At the r2SCAN+rVV10 level, the reaction SiMe3(NMe2) → C5H14NSi* + H* (by C-H scission; SiMe3(NMe2) = (dimethylamino)trimethylsilane) on cobalt (0001) with 100% of its fcc hollows filled by adsorbed H (slab cell with a surface area of 0.84 nm²) shows a dTS(C–H) of the bond cleaved in the reaction of 1.88 Å, a lower bound on the magnitude of the imaginary vibrational frequency at the transition state of 787 1/cm and a zero-point correction to the activation energy measured from the separated reactants of -0.08 eV.
According to r2SCAN+rVV10, AlMe3 adsorbed on hydroxylated wurtzite ZnO(10-10), with 3.0 terminal OH, 3.0 bridging OH and 3.0 H2O per nm² (0.75 intact molecules per nm²) (remark: a bond of the surface opens) has a total Bader charge summed over the adsorbate atoms, net of nuclear charge of 0.01 e and a shift in the local vacuum level above the surface upon adsorption of 0.87 eV.
According to scalar-relativistic LDA, the titanium–chromium neutral-atom pair in isolation (energies in the center-of-mass system, collision at zero impact parameter, lowest state found) (remark: not checked against measurements) has a r_min at 1000 eV of 0.4986 Å and a r_min at 3000 eV of 0.3338 Å.
At the PBEsol ΔSCF on r2SCAN+rVV10 geometries level, an O atom (in H5HfO3Si; bonded to H and Hf; accepting an H bond from O; one of 2 alike) of the adsorbed product of the step Hf-O-H* + SiH3(NiPr2) → Hf-O-SiH3* + HNiPr2 (earlier: HfCl4 binds at O-H and loses Cl as HCl, then H2O replaces the grafted group's Cl with OH, releasing HCl (three times)) on (101) face of alpha-cristobalite SiO2 carrying 4.9 hydroxyls per square nanometre as single silanols (areal coverage of 0.61 per square nanometer) (remark: its lab check passed, but had no case like this; the product may have lower forms) shows an O 1s core ionization energy (relative to the vacuum level of the surface with no adsorbate, calibrated using one experimental peak) of 537.71 eV and an O 1s chemical shift referenced to the substrate's own O 1s line of -0.23 eV.
According to transition-state theory on r2SCAN+rVV10, the reaction [C4H9S]* + TaCl5 → Cl* + [C4H9S]TaCl4 at a full inhibitor layer of butanethiol (bound by BuSH → C4H9S* + ½ H2; 5.9 per nm²) on Mo(110) (clean surface) (lateral cell area 1.54 nm², under 10 Pa of gas) (remark: not checked against measurements; an inhibitor lifts off the surface, over an unknown barrier; from a constrained structure, not a true saddle; includes a rearrangement of the surface; the separated products may be too high; the top may be a constrained point on the way into the layer; with estimated vibrations) has a log10 of the site-normalized net reaction rate in s⁻¹ at 250 °C, with competing channels neglected of -14.2, a log10 of the site-normalized net reaction rate in s⁻¹ at 400 °C, with competing channels neglected of -11.1 and a log10 of the site-normalized net reaction rate in s⁻¹ at 550 °C, with competing channels neglected of -9.1.
At the r2SCAN level, Si_Sc at the Al3Sc(111)//Ru(0001) CSL interface (one impurity atom per 0.87 nm², near-coincidence match of 3:13 surface cells, in-plane rotation 16.1°, misfit accommodated by straining the ruthenium 2.7% and 2.7%) (remark: not checked against measurements; an idealized interface, with no sites tried inside the Ru; the conductor would break within itself first) shows a free-surface segregation energy from a substitutional site in bulk Al3Sc (negative if bound), solute on the Al3Sc fracture surface of -1.00 eV.
According to ωB97M-V/SMD//B3LYP-D4, the first intermediate in the aqueous cleavage of the Ge-O bond of GeCl(OH)2-OGeH3 (a cluster model of GeO2) by water (3 further explicit waters, in pure water, associative path; at this point: adduct) has a Wiberg bond order between the central Ge and the leaving O of 0.73, a net atomic charge of the germanium centre from intrinsic atomic orbitals of 1.61 e and a leaving-oxygen IAO charge of -0.92 e.
According to scalar-relativistic PBE0, the zinc–hafnium neutral-atom pair in isolation (energies in the center-of-mass system, collision at zero impact parameter, lowest state found) (remark: not checked against measurements) has a r_min at 300 eV of 0.866 Å, a r_min at 1000 eV of 0.652 Å and a r_min at 3000 eV of 0.4763 Å.